We ran DFT-r2SCAN on the O_As–O_As center in AlAs (aluminum arsenide) (charge +2, atom: As with 4 Al at 2.45 to 2.58 Å, 3.8 Å from the defect) and found that its ground-state Bader charge of As is -1.95 e and its As Bader charge variation ΔQ with respect to the perfect lattice is 0.04 e.
When the Cu_Ga–S_As center in GaAs (gallium arsenide) (charge -1, atom: As with 1 Cu at 2.37 Å and 3 Ga at 2.42 to 2.43 Å, 2.4 Å from the defect) is calculated with DFT-r2SCAN, the ground-state Bader charge of As is -0.59 e and the As Bader charge variation ΔQ with respect to the perfect lattice is 0.08 e.
When the As_Ge–Sb_Ge center in Ge (germanium) (at the measured lattice, charge 0, atom: As with 5 Ge at 2.43 to 3.14 Å, part of the defect) is calculated with DFT-r2SCAN, the ground-state Bader charge of As is -0.40 e.